| Crystal | Symmetry | Case | Theory | Calculated ε(lowest unoccupied) − ε(highest occupied) [eV] |
|---|---|---|---|---|
| In3P2Sb | P3m1 | Se substituting for Sb, 1 in 4 | RPBE | 0.000 |